first transition state of Ge-Si bond breaking in the wet etching of SiGe by aqueous OH⁻ (cluster model Ge(SiH3)(OH)2-SiH3), 1 further explicit water, etchant at 1 mol/L, associative path; at this point: Ge-O forms and H transfer | ωB97M-V/SMD//B3LYP-D4 | Wiberg bond order (WBO) of the germanium–silicon bond to the leaving group 0.94 | central Ge atomic charge (IAO) 0.87 e | IAO atomic charge on the departing Si atom 0.41 e | Wiberg bond index of the forming Ge–O bond 0.10